[r²SCAN] near-interface Ge dangling bond with three Ge back-bonds at GeO2/Ge(001), 0.9 Å into the Ge from interface 1, total charge 0, reaction: Ge-H + HCl → Ge-Cl + H2 (remark: one path at one site in one model; not checked against measurements): E_rel of the initial state (ref. charge-neutral passivated site alone and free HCl) = 0.21 eV, energy of the activated complex (ref. charge-neutral passivated site alone and free HCl) = 1.88 eV, relative energy of the final state (zero = neutral passivated site alone + HCl gas) = 0.81 eV, energy of the separated products relative to the separated reactants = 0.08 eV